Calculated properties

## Pb8Ge7VF48 (space group P-1)
Slack's formula on r²SCAN's elastic constants results
Slack-model lattice thermal conductivity κL at 300 K: 0.3 W m⁻¹ K⁻¹

## CuInTe2 (space group I-42d)
Slack's formula on r²SCAN+rVV10's elastic constants results
Slack-model lattice thermal conductivity κL at 300 K: 2.0 W m⁻¹ K⁻¹
measured: thermal conductivity 4.9 W/(m K) (chalcopyrite, 300 K)

## Sr7MgRu8F48 (space group P1)
Slack's formula on r²SCAN's elastic constants results
Slack-model lattice thermal conductivity κL at 300 K: 0.5 W m⁻¹ K⁻¹

## pseudowollastonite-type BaGeO3
Slack's formula on r²SCAN's elastic constants results
Slack-model lattice thermal conductivity κL at 300 K: 1.5 W m⁻¹ K⁻¹